RuAl [Pm-3m], dissolved Sb, rich limits set by the pure elements or spontaneous vacancies, ignoring other compounds / RPBE on r2SCAN geometries (remark: the same calculation in r2SCAN missed its lab check; this route is in doubt) / equilibrium Ea for Al-vacancy-assisted diffusion from the ground-state site, Ru-rich: 5.05 eV / equilibrium activation energy for diffusion by the Al vacancy mechanism, relative to its most stable site (Al-rich limit): 7.04 eV
purple plague [Fm3̄m, no. 225], solute Si atoms, chemical-potential range limited by precipitation of the pure elements or by vacancies forming spontaneously, without other compounds as competing phases / RPBE on r2SCAN geometries (remark: the same calculation in r2SCAN missed its lab check) / equilibrium Ea for Al-vacancy-assisted diffusion from the ground-state site, Au-rich: 1.68 eV / equilibrium activation energy for diffusion by the Al vacancy mechanism, relative to its most stable site (Al-rich limit): 2.99 eV
titanium trialuminide [I4/mmm, no. 139], solute Re atoms, chemical-potential range limited by precipitation of the pure elements or by vacancies forming spontaneously, without other compounds as competing phases / RPBE on r2SCAN geometries (remark: the same calculation in r2SCAN missed its lab check; this route is in doubt) / equilibrium Ea for Al-vacancy-assisted diffusion from the ground-state site, Ti-rich: 2.62 eV / equilibrium activation energy for diffusion by the Al vacancy mechanism, relative to its most stable site (Al-rich limit): 5.01 eV
Ru₂Al₃ [I4/mmm, no. 139], solute K atoms, chemical-potential range limited by precipitation of the pure elements or by vacancies forming spontaneously, without other compounds as competing phases / RPBE on r2SCAN geometries (remark: the same calculation in r2SCAN missed its lab check; this route is in doubt) / equilibrium Ea for Al-vacancy-assisted diffusion from the ground-state site, Ru-rich: 2.65 eV / equilibrium activation energy for diffusion by the Al vacancy mechanism, relative to its most stable site (Al-rich limit): 5.49 eV
platinum dialuminide [Fm3̄m, no. 225], solute Zn atoms, chemical-potential range limited by precipitation of the pure elements or by vacancies forming spontaneously, without other compounds as competing phases / RPBE on r2SCAN geometries (remark: the same calculation in r2SCAN missed its lab check) / equilibrium Ea for Al-vacancy-assisted diffusion from the ground-state site, Pt-rich: 1.67 eV / equilibrium activation energy for diffusion by the Al vacancy mechanism, relative to its most stable site (Al-rich limit): 3.91 eV
NbAl3 [I4/mmm], dissolved Bi, rich limits set by the pure elements or spontaneous vacancies, ignoring other compounds / optB86b-vdW on r2SCAN geometries (remark: the same calculation in r2SCAN missed its lab check) / equilibrium Ea for Al-vacancy-assisted diffusion from the ground-state site, Nb-rich: 1.80 eV / equilibrium activation energy for diffusion by the Al vacancy mechanism, relative to its most stable site (Al-rich limit): 2.36 eV
copper dialuminide [I4/mcm, no. 140], solute K atoms, chemical-potential range limited by precipitation of the pure elements or by vacancies forming spontaneously, without other compounds as competing phases / optB86b-vdW on r2SCAN geometries (remark: the same calculation in r2SCAN missed its lab check) / equilibrium Ea for Al-vacancy-assisted diffusion from the ground-state site, Cu-rich: 1.64 eV / equilibrium activation energy for diffusion by the Al vacancy mechanism, relative to its most stable site (Al-rich limit): 1.88 eV
rhodium aluminide [Pm3̄m, no. 221], solute Co atoms, chemical-potential range limited by precipitation of the pure elements or by vacancies forming spontaneously, without other compounds as competing phases / RPBE on r2SCAN geometries (remark: the same calculation in r2SCAN missed its lab check) / equilibrium Ea for Al-vacancy-assisted diffusion from the ground-state site, Rh-rich: 2.38 eV / equilibrium activation energy for diffusion by the Al vacancy mechanism, relative to its most stable site (Al-rich limit): 6.41 eV